Simulation summary

VWCuPt (Pmmm, #47); rev-vdW-DF2; average DOS within approximately ±0.2 eV of the Fermi level: 1.002 states/eV per atom; ⟨v<sub>F</sub>⟩: 3.468 10⁵ m/s